Calculated properties

Q: What does PET-OMat-S (machine-learned potential) give for TaVC2 in P-6m2?
A: The lowest Γ-point phonon frequency excluding acoustic modes (imaginary reported as negative) is 221.2 cm-1.

Q: What does DFT (PBE) give for WGe2Ru in Fm-3m?
A: The electronic DOS in a window of about ±0.2 eV centered on the Fermi energy is 1.186 states/eV per atom, the average electron speed at the Fermi level is 3.386 10⁵ m/s, the isotropic shear modulus μ (Hill approximation) is 39.16 GPa, the E_VRH is 110.4 GPa, the C11 is 297.2 GPa and the C12 is 155.6 GPa.

Q: What does DFT (PBEsol) give for trigonal ordered Hg₀.₅Zn₀.₅S in P3m1, no. 156?
A: The volume is 22.2 Å³/atom.

Task: estimate the DFT (PBEsol) result for trigonal CaMg₂As₂ in P-3m1, no. 164.
Answer: E_form -0.94 eV atom⁻¹